Simulation summary

a-InGaO (In:Ga = 1:2), O atom (bonded to 1 In and 2 Ga; 2.40 Å from the defect) at an O vacancy holding one H (charge -1; as H on metal; the missing O was bonded to 1 In and 3 Ga; nearest metals Ga at 1.7 Å, Ga at 1.9 Å, Ga at 2.2 Å, In at 2.5 Å and Ga at 3.4 Å); HSE06 on r2SCAN geometries (remark: such values missed their lab check; a learned potential made the glass; it may ionize in a larger cell; metals trap two of the electrons, and in HSE06 such forms are almost never as stable as charge +1); oxygen-17 quadrupolar coupling C_Q: 5.47 MHz
amorphous In-Ga-Zn oxide (In:Ga:Zn = 2:3:1), Ga atom (neighbours O at 1.81, 1.85, 1.85 and 1.94 Å; nearest metal In at 3.05 Å; 2.7 Å from the defect) at interstitial H (charge +1; as a hydroxyl; nearest metals Ga at 2.5 Å, In at 2.6 Å, Ga at 2.7 Å, In at 2.9 Å and Ga at 2.9 Å); HSE06 on r2SCAN geometries (remark: such values missed their lab check; a learned potential made the glass); C_Q (e²qQ/h) of ⁷¹Ga: 19.7 MHz; electric-field-gradient (EFG) asymmetry η: 0.49